Computed values

[PBEsol] Co4Fe (I4/m, tetragonal): bulk resistivity at room temperature = 3 μΩ-cm
[r²SCAN] Sc3Ge2S (Immm): bulk resistivity at room temperature = 28 μΩ-cm
[PBEsol + SOC] B2Ta (I41/amd, tetragonal): bulk resistivity at room temperature = 9 μΩ-cm [measured: B2Ta (hexagonal, P6/mmm): resistivity = 37 μΩ cm]
[r²SCAN] Zr5Ge3 (P63/mcm): bulk resistivity at room temperature = 44 μΩ-cm [measured: resistivity = 166 μΩ cm]
[r²SCAN] BaPdRhSn2 (P4/nmm, tetragonal): bulk resistivity at room temperature = 26 μΩ-cm
[r²SCAN] AlB2-type B2Ti (P6/mmm, hexagonal): bulk resistivity at room temperature = 7 μΩ-cm [measured: resistivity = 6.4 μΩ cm (single crystal, 298 K)]
[r²SCAN] Co3SnGe2 (P6/mmm): bulk resistivity at room temperature = 9 μΩ-cm
[PBEsol] Fe15Ni (Pm-3m, cubic): bulk resistivity at room temperature = 17 μΩ-cm
[r²SCAN] C3Ti2Zr2 (C2/m, monoclinic): bulk resistivity at room temperature = 23 μΩ-cm
[r²SCAN] YZn3Si (I4mm): bulk resistivity at room temperature = 14 μΩ-cm
[r²SCAN] Ga2Hf (I41/amd, tetragonal): bulk resistivity at room temperature = 23 μΩ-cm
[r²SCAN] AsPdSe (P213, cubic): bulk resistivity at room temperature = 40 μΩ-cm
[PBEsol] GdGa (Cmcm): bulk resistivity at room temperature = 74 μΩ-cm
[PBEsol + SOC] AuPdPtTi (I-4m2, tetragonal): bulk resistivity at room temperature = 11 μΩ-cm
[PBEsol] UPd5Al2 (I4/mmm): bulk resistivity at room temperature = 20 μΩ-cm
[r²SCAN] Y4Ag3Al (P4/mmm): bulk resistivity at room temperature = 42 μΩ-cm